Interstitial Cl in C (Fd-3m) (charge -1, no free-carrier scattering, 1e20 defects/cm³) was studied in r2SCAN + T-matrix and Boltzmann transport (remark: this method missed its lab check on dopants that give free carriers), where its lattice thermal conductivity κL at 300 K with the defect modeled as a massless force-constant perturbation equals 873 W/mK.